Calculated properties

[RPBE] Cl diffusion along the Σ11 (113)[1-10] symmetric tilt grain boundary in fcc Ag (remark: the same calculation in r2SCAN missed its lab check): migration barrier of the pair of substitutional Cl and a vacancy on Ag sites (along [1-10]) = 0.54 eV, migration barrier of the pair of substitutional Cl and a vacancy on Ag sites (along [33-2]) = 0.78 eV, migration barrier of the Cl interstitial or interstitialcy (along [1-10]) = 0.25 eV, migration barrier of the Cl interstitial or interstitialcy (along [33-2]) = 0.42 eV